Calculated properties

MACE-MPA-0+D3(BJ) (machine-learned potential) predicts that HfZrS2Te2 [P2/m] has an E_f of -1.20 eV per atom.

r²SCAN gives Zr₂AsN [P4/mmm] a mean atomic volume of 16.5 Å³ per atom.

optB88-vdW predicts that ScFeAl5 [P4/mmm] has a DOS near EF (about ±0.4 eV) of 0.436 states/eV per atom.

r²SCAN predicts that SnGeSi₁₀ [Pmm2] has a cell parameter a of 3.920 angstrom, a unit-cell parameter b of 3.924 angstrom and a cell length c of 16.70 angstrom.

r²SCAN gives a (10-10)-cut slab of palladium telluride (Pd₂Te₃) (ca. 11 Å thick, outermost tellurium exchanged for selenium) a work function of 5.22 eV.

PET-OMat-S (machine-learned potential) predicts that NbV₅IrAu intermetallic [Pmm2] has a bulk modulus B0 of 201 GPa.

PBEsol+DMFT gives scandium manganese germanide (ScMnGe) [I4/mmm] a largest lasting magnetic moment of any d shell in the paramagnetic regime of 3.314 μ_B and a max. d-shell μ_inst of 3.527 μ_B.

r2SCAN+SOC predicts that a neutral S monovacancy (site 2 of 4) in ordered In₁.₅Ga₁.₅S₄ [Imm2] (periodic cell with 28 atoms) has a DOS near EF (about ±0.4 eV) of 0.191 states/eV per atom.